Calculated properties

Formula	Space group	Functional	Elastic stiffness C11 [GPa]	Elastic stiffness C12 [GPa]	Elastic stiffness C13 [GPa]	Elastic stiffness C22 [GPa]	Elastic stiffness C23 [GPa]	Elastic stiffness C33 [GPa]
MgMn2B6	Immm, #71	r2SCAN meta-GGA	398	56.4	80.9	244	205	359